DFT results

Mg$_{3}$Pd$_{2}$AuGa$_{3}$ [P$\bar{6}$2m]
functional: HSE06
density of states within about 0.2 eV of the Fermi level: 0.279 states/eV per atom

BaRhAu$_{2}$ [R$\bar{3}$m], on the lattice of BaRhCu2
functional: r²SCAN
density of states within about 0.2 eV of the Fermi level: 0.660 states/eV per atom
mean Fermi velocity: 4.031 10⁵ m/s
Drude plasma energy (mean over directions): 4.055 eV
Drude plasma energy (in the basal plane): 4.642 eV
Drude plasma energy (along c): 2.496 eV
resistivity times mean free path, ρλ (mean over directions): 13.72 10⁻¹⁶ Ω m²

Zr$_{2}$N [P4$_{2}$/mnm], on the lattice of Ti2N
functional: SCAN
density of states within about 0.2 eV of the Fermi level: 0.491 states/eV per atom

L12 Pt$_{3}$Ag [Pm$\bar{3}$m], +2% uniaxial strain along [110], other dimensions held
functional: MN12-L
density of states within about 0.2 eV of the Fermi level: 0.883 states/eV per atom
mean Fermi velocity: 4.336 10⁵ m/s

Mg$_{5}$Y [P4/mmm]
functional: BEEF-vdW
density of states within about 0.2 eV of the Fermi level: 0.607 states/eV per atom

RuCo$_{2}$Ga [Fm$\bar{3}$m]
functional: WC
density of states within about 0.2 eV of the Fermi level: 0.740 states/eV per atom
mean Fermi velocity: 3.227 10⁵ m/s
spin polarisation near the Fermi level: -24.31 %
largest spin moment on one atom: 1.490 μB

PbSi$_{3}$ [Fmm2]
functional: LDA
density of states within about 0.2 eV of the Fermi level: 0.074 states/eV per atom

TaRu$_{3}$Ga$_{2}$ [P4/mmm]
functional: LDA
remark: doubtful
density of states within about 0.2 eV of the Fermi level: 0.347 states/eV per atom

Ga$_{2}$PSb [R3m], +2.4% uniaxial strain along [0001]
functional: PBEsol
density of states within about 0.2 eV of the Fermi level: 0.051 states/eV per atom
energy relative to the unstrained cell: 5.193 meV/atom
uniaxial stress, positive in tension: 2.841 GPa

HfPtNiZn [F$\bar{4}$3m]
functional: r²SCAN
density of states within about 0.2 eV of the Fermi level: 0.529 states/eV per atom
mean Fermi velocity: 5.478 10⁵ m/s

Au4CuSi [Cmmm]
functional: LDA
density of states within about 0.2 eV of the Fermi level: 0.309 states/eV per atom

VCo$_{3}$Al$_{2}$ [P4/mmm], on the lattice of ZrCo3Al2
functional: mBEEF
density of states within about 0.2 eV of the Fermi level: 0.512 states/eV per atom
spin polarisation near the Fermi level: 56.91 %
largest spin moment on one atom: 1.282 μB

PdAuIn [Imma]
functional: LDA (VWN)
density of states within about 0.2 eV of the Fermi level: 0.245 states/eV per atom

Sr$_{2}$PdPtGe$_{6}$ [Amm2]
functional: HSE06
density of states within about 0.2 eV of the Fermi level: 0.301 states/eV per atom

trigonal HfMoSe3Te [#156], constrained to the TiMoSe3Te lattice
functional: r²SCAN+rVV10
density of states within about 0.2 eV of the Fermi level: 0.206 states/eV per atom

CaRu2BGe2 [P4/mmm]
functional: SOGGA
density of states within about 0.2 eV of the Fermi level: 0.359 states/eV per atom

HfNb$_{3}$P$_{2}$ [I4mm]
functional: r²SCAN+SOC
density of states within about 0.2 eV of the Fermi level: 0.551 states/eV per atom

TiTaMoRh [F$\bar{4}$3m]
functional: PBEsol
remark: doubtful
density of states within about 0.2 eV of the Fermi level: 0.490 states/eV per atom

InAlSe$_{2}$Te [Cm], -0.8% biaxial strain in the (001) plane
functional: rVV10
density of states within about 0.2 eV of the Fermi level: 0.120 states/eV per atom
energy relative to the unstrained cell: 1.093 meV/atom
mean in-plane stress, positive in tension: -0.787 GPa

AuGeAs$_{2}$ [C2/m], +0.75% biaxial strain in the (010) plane
functional: PBEsol
density of states within about 0.2 eV of the Fermi level: 0.345 states/eV per atom
mean Fermi velocity: 8.952 10⁵ m/s
energy relative to the unstrained cell: 0.963 meV/atom
mean in-plane stress, positive in tension: 0.965 GPa

CoTeI [Pmmn], +2.4% uniaxial strain along [100], other dimensions held
functional: HSE06
density of states within about 0.2 eV of the Fermi level: 0.201 states/eV per atom

Zr$_{3}$Ti$_{3}$C$_{4}$ [C2]
functional: optPBE-vdW
density of states within about 0.2 eV of the Fermi level: 0.671 states/eV per atom

LiO$_{8}$ [C2/m]
functional: HSE06+D3(BJ)
density of states within about 0.2 eV of the Fermi level: 0.195 states/eV per atom

CsCl-type cobalt monosilicide
functional: r²SCAN+SOC
density of states within about 0.2 eV of the Fermi level: 0.528 states/eV per atom
largest spin moment on one atom: 0.933 μB
largest orbital moment on one atom, in size: 0.017 μB

W2VSi2Ge [Cmmm], on the lattice of Ti2VSi2Ge
functional: LDA
density of states within about 0.2 eV of the Fermi level: 0.692 states/eV per atom

Nb3Co2Cu [P-3m1], +2% uniaxial strain along [11-20]
functional: r²SCAN
density of states within about 0.2 eV of the Fermi level: 0.831 states/eV per atom
energy relative to the unstrained cell: 3.517 meV/atom
uniaxial stress, positive in tension: 3.888 GPa

NbNi$_{2}$Si$_{2}$ [I4/mmm]
functional: LDA (VWN)
density of states within about 0.2 eV of the Fermi level: 0.588 states/eV per atom

TaAlPt$_{3}$ [Cmcm]
functional: OFR2
density of states within about 0.2 eV of the Fermi level: 0.332 states/eV per atom

PdNb$_{2}$S$_{4}$Se$_{2}$ [C2/m], -0.5% uniaxial strain along [010]
functional: r²SCAN
density of states within about 0.2 eV of the Fermi level: 0.159 states/eV per atom

Pd$_{2}$AuIn$_{4}$ [C2/m], +3% shear strain between [010] and [001]
functional: mBEEF
density of states within about 0.2 eV of the Fermi level: 0.388 states/eV per atom

Cr$_{2}$Ta$_{2}$C$_{3}$ [C2/m], +2% biaxial strain in the (010) plane
functional: PBEsol
density of states within about 0.2 eV of the Fermi level: 0.477 states/eV per atom
energy relative to the unstrained cell: 14.86 meV/atom
mean in-plane stress, positive in tension: 10.84 GPa

Li$_{3}$MoSe$_{3}$F$_{3}$ [R3]
functional: LDA
density of states within about 0.2 eV of the Fermi level: 0.044 states/eV per atom